Computed values

r²SCAN+rVV10 on rescaled PBEsol geometries run on elemental ruthenium (P63/mmc, hexagonal), Co impurity on the (0001) surface, Co substituting for a surface Ru atom at the foot of the close-packed A step (square microfacet), one per 8.1 Å of step, unreconstructed vicinal (01-19) surface, alternating A and B steps, mean terrace width 10.5 Å (remark: this functional magnetizes the slab; a lower electronic state may be missing) finished: magnetic moment of Co = 1.9 μB